ordered Hf<sub>0.5</sub>Zr<sub>0.5</sub>SeH<sub>2</sub> (Pm)
functional: HSE
ΔE<sub>mix</sub> vs. R3m HfSeH<sub>2</sub> and R3m ZrSeH<sub>2</sub>: -0.574 meV atom⁻¹

Ag1 Pd3 (Pm-3m)
functional: HSE
remark: doubtful: it includes the strain energy of another functional's geometry
enthalpy of formation: -0.1 eV atom⁻¹

N2 Rb2 Te1 (C2/c), neutral rubidium monovacancy, periodic cell with 30 atoms
functional: GGA-PBEsol
net magnetic moment of the simulation cell (spin only): 1 Bohr magnetons
maximum local spin moment: 0.173 Bohr magnetons

I6 In1 Rb1 Tl1 Y1 (R3)
functional: PET-MAD-S 1.6 (machine-learned potential)
Debye characteristic temperature from elastic data: 58.49 K

ordered Sn<sub>0.8</sub>Ge<sub>0.2</sub>S<sub>0.8</sub>Se<sub>1.2</sub> (Cm), freestanding sheet, 2-layer-thick film
functional: DFT-LDA
computed smallest direct gap: 0.477 eV

CoNiCu3 (I4mm)
functional: EAM (force field)
atomic volume: 12 Å3/atom

Bi1 In2 P1 (I-42d)
functional: GGA-PBEsol
enthalpy of formation: 0.0 eV atom⁻¹

(110)-oriented α-lithium magnesium nitride surface (F-43m), t<sub>film</sub> = 7.0 Å
functional: HSE
electron affinity (EA): 2.4 eV

ScRh3B2 (P6/mmm), neutral Sc vacancy, 36-atom cell
functional: BEEF-vdW
density of states N(E) averaged over approximately E<sub>F</sub> ± 0.4 eV: 0.426 states/eV per atom

NaLiCuF6 (P312), (11-20) surface, 5.0 Å film
functional: r²SCAN
avg. NN distance r<sub>NN</sub>: 1.851 Å
film thickness t from the outermost nuclear positions: 4.117 Å
minimum interatomic distance: 1.737 Å

Sr2CeO4 (Pbam), (100) surface, 12.1 Å film
functional: GGA-PBEsol
ionisation energy: 5.0 eV

Al4 Cu1 Mo1 (I4/mmm)
functional: MVS
density of states N(E) averaged over approximately E<sub>F</sub> ± 0.4 eV: 0.150 states/eV per atom